{"formula": "Hg1 Se1 Te3 Zn3", "sg": "R3m, no. 160", "case": "2 GPa", "xc": "evGW0@r²SCAN", "calculated band gap [eV]": 0.88}
{"formula": "Ba2 F1 N1", "sg": "R-3m, no. 166", "case": "6 GPa", "xc": "BEEF-vdW", "calculated band gap [eV]": 0.98}